First-principles data

We ran LDA on monoclinic TaHf2Se6 (C2/m, monoclinic) and found that its electronic DOS in a window of about ±0.2 eV centered on the Fermi energy is 0.331 states/eV per atom.